First-principles data

1. (010)-oriented Nb3Ti2CN4 surface (Immm, no. 71), 4.3 Å thick film: PBEsol density of states N(E) averaged over approximately EF ± 0.2 eV 0.564 states/eV per atom
2. SnGe4Si (P3m1, no. 156): r2SCAN (remark: doubtful) density of states N(E) averaged over approximately EF ± 0.2 eV 0.021 states/eV per atom
3. (010)-oriented HfWO4 surface (Pmmm, no. 47), 10.3 Å thick film: r2SCAN density of states N(E) averaged over approximately EF ± 0.2 eV 0.326 states/eV per atom
4. (110)-oriented AlCuNi surface (I4mm, no. 107), 10.3 Å thick film: LDA density of states N(E) averaged over approximately EF ± 0.2 eV 0.499 states/eV per atom
5. (001)-oriented cubic ZrN surface, 13.7 Å thick film: LDA density of states N(E) averaged over approximately EF ± 0.2 eV 0.287 states/eV per atom
6. BiGa, film, in (110) orientation,, thickness ≈ 13 Å, P substituted for the outermost Bi: PBE (remark: doubtful) density of states N(E) averaged over approximately EF ± 0.2 eV 0.127 states/eV per atom
7. (110)-oriented bcc Ra surface, 14.3 Å thick film: r2SCAN density of states N(E) averaged over approximately EF ± 0.2 eV 1.061 states/eV per atom
8. Co2SrAs2 (I4/mmm, no. 139): PBEsol density of states N(E) averaged over approximately EF ± 0.2 eV 0.714 states/eV per atom, spin polarization ratio near the Fermi energy 28.82 %, largest local magnetic moment (spin contribution) 0.433 Bohr magnetons